polar orthorhombic HfO2 (space group 29) with cation-site Sc at 6.25% and compensating O vacancies on 1.56% of the O sublattice, (001) layer under equibiaxial strain of 0%, one Hf30Sc2O63 special quasi-random cell, domain-wall-free switching with interchange of spacer and polar sublayers by DFT (LDA) (remark: the same calculation in r2SCAN+rVV10 missed its lab check; real films switch at far lower fields) -> intrinsic coercive field from max. dE/dP along the path, forward switching 15.1 MV/cm, intrinsic coercive field from the maximum slope of the switching path, backward 13.3 MV/cm
germanium (Ge), Ni_{Ge}, N_defect = 1E+20 cm-3, zero defect charge by PBEsol (partly with r2SCAN force constants) + T-matrix and Boltzmann transport (remark: the same calculation in r2SCAN missed its lab check; rough, as its electronic state depends on the k-points; the host's gap nearly or wholly closes in this functional; rough, as an atom is too loosely held to be harmonic; the force constants are rough) -> 200 K lattice thermal conductivity 20.5 W/(m K), 400 K lattice thermal conductivity 13.9 W/(m K), 600 K lattice thermal conductivity 10.5 W/(m K)
an intermediate of the gas-phase ligand exchange NiH(tmeda)Cl + BH3 → NiH2(tmeda) + BH2Cl, triplet, with both the old and the new bonds; tmeda: tetramethylethylenediamine by PBE0-D3(BJ)//ωB97X-D3(BJ) (remark: not checked against measurements; a ground state's spin is unsure) -> relative enthalpy ΔH at 298 K (isolated reactants taken as zero) -101.6 kJ mol⁻¹
molybdenite (molybdenum disulphide) (space group P6_3/mmc, no. 194), W_{Mo}–N_{S} pair, 2H polytype, at the measured lattice, charge 0, Cs symmetry, local vibrational mode: the 2nd highest of 3 by DFT-r2SCAN -> harmonic ¹⁴N → ¹⁵N isotope shift for the defect N atom -17.7 cm⁻¹
bare α-Al2O3(0001), surface Al atom (bonded to 3 O, and to F of the adsorbate; 0.2 Å above the adsorbate-free surface's top heavy atom) beside intact adsorbed CH2F2, coverage 0.73 per nm² by PBEsol ΔSCF on r2SCAN+rVV10 geometries (remark: its lab check passed, but had no case like this) -> Al 2p3/2 BE shift from the substrate signal 0.37 eV
In-Ga-O in the amorphous phase (In:Ga at. ratio 1:2), 24 In atoms, quenched, defect-free, sample ID 4 by DFT-r2SCAN (remark: such values missed their lab check, which had only other elements; a learned potential made the glass) -> ¹¹⁵In C_Q magnitude averaged over all sites 205 MHz, ¹¹⁵In QCC C_Q (mean magnitude over the 10 atoms with an oxygen coordination number of 5) 212 MHz, ¹¹⁵In QCC C_Q (mean magnitude over the 13 atoms with an oxygen coordination number of 6) 200 MHz
perovskite BaZrO3 with 2 interstitial H and 1 Ba vacancy in 8 formula units, lowest arrangement found, stress-free, space group Pmm2, pseudocubic axes a ≤ b ≤ c by PBEsol on r2SCAN+rVV10 geometries (remark: not checked against measurements) -> ⟨Z*aa⟩ of O -2.86 e, avg. O Born effective charge (BEC, bb component) -2.87 e, average c-axis Born charge of oxygen -2.69 e, ⟨Z*aa⟩ of H 0.36 e, avg. H Born effective charge (BEC, bb component) 0.32 e, average c-axis Born charge of hydrogen 0.50 e
the gas-phase dissociation SiF2(OtBu) → SiF2 + OtBu by CCSD(T)//ωB97X-D3(BJ) (remark: not checked against measurements) -> D_0 2.99 eV